Calculated properties

## (100)-(2×1) Si<sub>0.5</sub>Ge<sub>0.5</sub> with one F on each dimer atom, etch step F(g) → F (on the site's own Ge), with none of the surface's bonds parted (the first reaction of F• near the Ge-Ge back bond of (*Ge)2GeF2; once the site has reacted with 1 F2), 1.22 nm² surface cell
HSE06-D3(BJ)//r2SCAN+rVV10 results
remark: this method missed its lab check on barriers; a barrierless path may exist; another bond may react more easily; its electronic state is in doubt; one random arrangement of the alloy; semilocal DFT tends to lower or remove radicals' barriers; the etchant has already bound at the start; the saddle may be that of another motion
E<sub>a</sub> from the initial state of the path: 0.82 eV
transition state energy with respect to the separated reactants: -2.29 eV

## otherwise H-covered Ge (001)-2×1 surface with −3.0% in-plane lattice strain, reaction Cl* + H* → HCl(g) (recombinative desorption; both atoms leave one Ge atom) with both atoms from the first of two neighbouring top atoms that aren't dimerised (GeH-Cl and GeH-H), 2.41 nm² surface cell
rev-vdW-DF2//r2SCAN+rVV10 results
remark: r2SCAN+rVV10 missed its lab check on barriers
ΔE‡: 1.59 eV
backward barrier from the adsorbed products: 0.69 eV

## Si(100)-2×1 with the dangling bond of every dimer atom saturated by one H, etch step H2O2(g) → H2O (near the surface, with no covalent bond to it) + O (on the site's own Si and its neighbour Si), with the surface's Si-Si parted (the first reaction of H2O2 near the Si-O back bond of (*O)(*Si)(*SiH)SiH; O inserted in one of its back bonds), 1.18 nm² surface cell
HSE06-D3(BJ)//r2SCAN+rVV10 results
remark: r2SCAN+rVV10 missed its lab check on barriers; another bond may react more easily
reaction barrier measured from the adsorbed initial state: 0.90 eV
TS energy relative to isolated reactants: 0.60 eV
reverse barrier height: 6.24 eV
overall energy barrier (largest rise from any state to a later one): 0.90 eV

## β-Si<sub>3</sub>N<sub>4</sub>(0001) slab carrying 6.0 OH and 6.0 NH surface groups per nm², reaction O-H* + Mo(MeCp)(CO)2(NO) → O-Mo(CO)2(NO)* + MeCpH (Mo(MeCp)(CO)2(NO) = dicarbonyl(methylcyclopentadienyl)(nitrosyl)molybdenum), 1.50 nm² supercell
HSE06-D3(BJ)//r2SCAN+rVV10 results
remark: r2SCAN+rVV10 missed its lab check on barriers; a higher saddle may lie on the way; an unconfirmed saddle; the slab has a lower form
energy barrier with respect to the adsorbed state: 1.60 eV
E<sub>TS</sub> relative to the separated reactants: 0.77 eV

## otherwise H-covered 4H-SiC(11-20), reaction C2H2(g) → C2H2* (addition to dangling bonds; one C atom bonds to the bare site) at a bare Si atom, adjacent C-H group, surface supercell of 1.07 nm²
HSE06-D3(BJ)//r2SCAN+rVV10 results
remark: r2SCAN+rVV10 missed its lab check on barriers; the saddle covers only part of the step; the saddle may be that of another motion
activation barrier relative to the start of the reaction pathway: 0.06 eV
E<sub>TS</sub> relative to separated reactants: -0.16 eV

## hydroxylated monoclinic ZrO<sub>2</sub>(-111) facet bearing 4.5 bridging OH groups per square nanometer, reaction C4H12NOSi* + H2 → C4H13NOSi + H* at a full inhibitor layer of bis(dimethylamino)dimethylsilane (bound by SiMe2(NMe2)2 + H* → SiC4H12N* + C2H7N; 2.3 per nm²), 1.33 nm² supercell
r2SCAN+rVV10 results
remark: this method missed its lab check on layers' densities and losses; a higher saddle may lie on the way
energy barrier with respect to the adsorbed state: 1.76 eV
E<sub>TS</sub> relative to the separated reactants: 1.63 eV

## α-cristobalite SiO2(101) with 4.9 single silanols per nm², reaction O-Hf(MeCp)2(OMe)* → O-HfH(MeCp)2* + H2C=O (β-hydride elimination; following O-H* + Hf(MeCp)2Me(OMe) → O-Hf(MeCp)2(OMe)* + CH4; the grafted Hf is bonded to one O of the surface), 1.63 nm² cell
RPBE//r2SCAN+rVV10 results
remark: not checked against measurements; a lower path may exist
ΔE‡: 2.44 eV
backward barrier from the adsorbed products: 0.69 eV

## clean Si(001)-2×1 whose outermost atomic layer is Ge, reaction As (adatom) + Ge (top layer) → As (top layer) + Ge (adatom) (an adatom's exchange into the top layer), 2.36 nm² surface cell
rev-vdW-DF2//r2SCAN+rVV10 results
remark: not checked against measurements
ΔE‡: 0.57 eV
activation energy of the reverse reaction: 0.89 eV

## clean monoclinic HfO<sub>2</sub>(-111) surface, ligand transfer O* + MoF6 → O-MoF5* + F*, which hands F to a top Hf atom (originally bonded to 6 O), 1.31 nm² surface cell
r2SCAN+rVV10 results
remark: not checked against measurements; a higher saddle may lie on the way
reaction barrier with respect to the adsorbed reactant: 0.18 eV
transition state energy with respect to the separated reactants: -2.65 eV
activation energy of the reverse reaction: 0.40 eV

## Cu<sub>2</sub>O(100) with a bridging OH density of 5.6 nm⁻², as a model of the native oxide on Cu, reaction O-H* + Mo(NtBu)2(NMe2)2 → O-Mo(NtBu)2(NMe2)* + HNMe2 (Mo(NtBu)2(NMe2)2 = bis(tert-butylimido)bis(dimethylamido)molybdenum), 1.43 nm² supercell
rev-vdW-DF2//r2SCAN+rVV10 results
remark: r2SCAN+rVV10 missed its lab check on barriers
energy barrier with respect to the adsorbed state: 0.40 eV
E<sub>TS</sub> relative to the separated reactants: -0.62 eV

## amorphous Al<sub>2</sub>O<sub>3</sub> with 7.2×10¹⁴ OH/cm², reaction O-H* + Mo(MeCp)(CO)2(NO) → O-Mo(CO)2(NO)* + MeCpH (Mo(MeCp)(CO)2(NO) = dicarbonyl(methylcyclopentadienyl)(nitrosyl)molybdenum), 1.11 nm² supercell
optB88-vdW//r2SCAN+rVV10 results
remark: r2SCAN+rVV10 missed its lab check on barriers; a higher saddle may lie on the way; crowded by its periodic images; one patch of a glass that a learned potential made; the slab has a lower form
energy barrier with respect to the adsorbed state: 1.22 eV
E<sub>TS</sub> relative to the separated reactants: 0.00 eV

## clean (111) surface of copper, reaction HfCp(NMe2)3 → C11H22HfN3* + H* (by C-H scission; HfCp(NMe2)3 = (cyclopentadienyl)tris(dimethylamido)hafnium) at a full inhibitor layer of CF3COOH (bound by CF3COOH → C2O2F3* + ½ H2; 6.1 per nm²), 1.48 nm² supercell
r2SCAN+rVV10 results
remark: not checked against measurements; a higher saddle may lie on the way; a surface atom is drawn up, over an unknown barrier; an unconfirmed saddle; the adsorbed precursor is ionized, so this holds only at about one per cell; the inhibitors move aside, over an unknown barrier
energy barrier with respect to the adsorbed state: 2.96 eV

## amorphous Si<sub>2</sub>N<sub>2</sub>O surface model with NH<sub>2</sub>, OH and NH groups at respective areal densities of 1.7, 3.4 and 3.4 nm⁻², reaction N-H* + AsH3 → N-AsH2* + H2, 1.18 nm² supercell
r2SCAN+rVV10 results
remark: this method missed its lab check on barriers; its edge-sharing tetrahedra may be unusually reactive; one patch of a glass that a learned potential made; the slab has a lower form
energy barrier with respect to the adsorbed state: 2.23 eV
E<sub>TS</sub> relative to the separated reactants: 1.91 eV

## GaN(0001) with co-adsorbed H on surrounding sites, reaction NH3(g) + CH3* → NH2* + CH4(g) (exchange with a surface group; the molecule's H atom bonds to the surface group's C atom, and the rest of the molecule stays on the surface) at a surface B atom next to Ga, H on 3 of every 4 surface atoms, including a neighbouring Ga, 1.05 nm² slab cell
r2SCAN+rVV10 results
remark: not checked against measurements
activation energy with respect to the adsorbed reactant: 1.95 eV
E<sub>TS</sub> relative to separated reactants: 0.01 eV
backward barrier from the adsorbed products: 1.17 eV

## clean TiN (100) facet, reaction Ru(tmm)(CO)3 → Ru(tmm)(CO)2* + CO* (Ru(tmm)(CO)3 = tricarbonyl(trimethylenemethane)ruthenium) at a full inhibitor layer of CF3COOH (bound by CF3COOH → C2O2F3* + ½ H2; 5.6 per nm²), 1.78 nm² supercell
r2SCAN+rVV10 results
remark: not checked against measurements; from a constrained structure, not a true saddle; its electronic state is in doubt
energy barrier with respect to the adsorbed state: 5.68 eV

## clean (110) surface of tungsten, reaction Hf(MeCp)2Me(OMe) → C14H19HfO* + H* (by C-H scission; Hf(MeCp)2Me(OMe) = methoxo(methyl)bis(methylcyclopentadienyl)hafnium) at a full inhibitor layer of acetic acid (bound by AcOH → C2H3O2* + ½ H2; 7.4 per nm²), 1.48 nm² supercell
rev-vdW-DF2//r2SCAN+rVV10 results
remark: not checked against measurements; from a constrained structure, not a true saddle; its electronic state is in doubt; the inhibitors move aside, over an unknown barrier
energy barrier with respect to the adsorbed state: 5.02 eV

## clean GaAs(001)(2×4)-β2, reaction Zn(CH3)2(g) → ZnCH3* + CH3* (dissociative adsorption) at the two atoms of one dimer (bare As and bare As), top-layer dimer, 2.55 nm² cell
ωB97M-V//r2SCAN+rVV10 results
remark: r2SCAN+rVV10 missed its lab check on barriers; a lower path may exist
activation energy with respect to the adsorbed reactant: 1.94 eV
E<sub>TS</sub> relative to separated reactants: 1.46 eV
activation energy of the reverse reaction: 2.26 eV
overall energy barrier (largest rise from any state to a later one): 1.94 eV

## amorphous TiO2, reaction Ti-O + NH3 → Ti-NH2 + H-O of one molecule with one Ti-O bond, at the bond with the lowest transition state found
r2SCAN on r2SCAN+rVV10 geometries results
remark: barely checked against measurements; a learned potential made the glass; probably about 0.2 eV too low, to judge by coupled cluster on molecules; the search is unsure in glasses with a metal; the attacked bond doesn't fully break
E<sub>a</sub> (from the molecule's lowest state next to the bond): 1.07 eV

## amorphous InGaZnO4 with 6.9 OH per nm², reaction O-H* + Ru(tmm)(CO)3 → O-Ru(CO)3(tmm·H)* (Ru(tmm)(CO)3 = tricarbonyl(trimethylenemethane)ruthenium), 1.16 nm² cell
r2SCAN+rVV10 results
remark: this method missed its lab check on barriers; a lower path may exist; one patch of a glass that a learned potential made; the saddle may be that of another motion; the slab has a lower form
energy barrier with respect to the adsorbed state: 1.11 eV
E<sub>TS</sub> relative to the separated reactants: 0.29 eV

## Si<sub>0.25</sub>Ge<sub>0.75</sub>(001)-(2×1), H-covered, reaction H* + H* → H2(g) (recombinative desorption) at the two atoms of one dimer (Si-H and Si-H), 2.51 nm² surface cell
r2SCAN+rVV10 results
remark: this method missed its lab check on barriers; one random arrangement of the alloy
ΔE‡: 2.64 eV
backward barrier from the adsorbed products: 0.52 eV

## clean (0001) surface of ruthenium, reaction SiMe2(C2H4CF3)(NMe2) → SiMe2(C2H4CF3)* + NMe2* (SiMe2(C2H4CF3)(NMe2) = (dimethylamino)dimethyl(3,3,3-trifluoropropyl)silane), 1.01 nm² supercell
optB88-vdW//r2SCAN+rVV10 results
remark: r2SCAN+rVV10 missed its lab check on barriers; crowded by its periodic images
energy barrier with respect to the adsorbed state: 1.18 eV
E<sub>TS</sub> relative to the separated reactants: -0.18 eV

## H-passivated Si(001)-(2×1) with a single Sb atom in the closest equivalent top-layer position that has no bond to the reaction site, reaction H* + H* → H2(g) (recombinative desorption) at neighbouring atoms of two dimers in one row (Si-H and Si-H), Sb site unoccupied by H, 2.36 nm² periodic cell
r2SCAN+rVV10 results
remark: this method missed its lab check on barriers
ΔE‡: 2.34 eV
backward barrier from the adsorbed products: 0.06 eV
overall energy barrier including desorption (largest rise from any state to a later one): 2.34 eV

## α-AlF3(01-12) with one added AlF3 unit, ligand transfer F* + SiCl2(CH3)2 → Cl* + SiFCl(CH3)2, which hands Cl to the added Al atom (originally bonded to 5 F), 1.92 nm² cell
rev-vdW-DF2//r2SCAN+rVV10 results
remark: r2SCAN+rVV10 missed its lab check on barriers; the barrier may be largely the molecule's release from another site
reaction barrier with respect to the adsorbed reactant: 1.53 eV
transition state energy with respect to the separated reactants: 0.74 eV
backward barrier from the adsorbed product state: 2.03 eV
overall barrier including desorption (largest rise from any state to a later one): 1.53 eV

## GaN(000-1)-(2×2)-Ga_ad, clean surface, reaction GaCl3(g) → GaCl2* + Cl* (dissociative adsorption; GaCl2 goes to the N rest atom and Cl to the Ga adatom) at an adatom and the nearest rest atom (bare Ga and bare N), 1.05 nm² surface cell
ωB97M-V//r2SCAN+rVV10 results
remark: r2SCAN+rVV10 missed its lab check on barriers
activation energy with respect to the adsorbed reactant: 0.41 eV
E<sub>TS</sub> relative to separated reactants: -4.40 eV
activation energy of the reverse reaction: 0.65 eV

## bare Ni(111), reaction MoO2Cl2 → MoO2Cl* + Cl* (dissociative adsorption), 0.83 nm² cell
r2SCAN+rVV10 results
remark: this method missed its lab check on barriers; no saddle was found; the barrier from the intact adsorbed state is unknown
activation barrier relative to the start of the reaction pathway: 0.00 eV

## AlN(0001) fully covered by NH<sub>2</sub> and NH<sub>3</sub> in a 3:1 ratio, one per top Al site, reaction N-H* + Hf(OtBu)4 → N-Hf(OtBu)3* + tBuOH (Hf(OtBu)4 = tetrakis(tert-butoxo)hafnium), 1.00 nm² supercell
ωB97M-V//r2SCAN+rVV10 results
remark: r2SCAN+rVV10 missed its lab check on barriers; crowded by its periodic images; the polar slab has an unscreened field
energy barrier with respect to the adsorbed state: 1.02 eV
E<sub>TS</sub> relative to the separated reactants: -0.24 eV

## bare WC(0001), ending in W, reaction Ru(EtCp)2 → C14H17Ru* + H* (by C-H scission; Ru(EtCp)2 = bis(ethylcyclopentadienyl)ruthenium) at a full inhibitor layer of aniline (bound by aniline → C6H6N* + ½ H2; 3.4 per nm²), 0.88 nm² supercell
rev-vdW-DF2//r2SCAN+rVV10 results
remark: not checked against measurements; an unconfirmed saddle; crowded by its periodic images; other bonds change too
energy barrier with respect to the adsorbed state: 1.67 eV